DFT results

We ran r²SCAN on r²SCAN+rVV10 geometries on a surface Ru atom (bonded to 9 Ru, and to C of the adsorbate; 0.1 Å above the adsorbate-free surface's top heavy atom) beside the adsorbed product of the step Ni(CO)4 → Ni(CO)3* + CO* on bare Ru(0001) (coverage 0.99 per nm²) (remark: the product may have lower forms) and found that its net Bader charge of the ruthenium atom in the ground state is 0.07 e and its Ru Bader charge (core-hole state, incl. hole charge) is -0.24 e.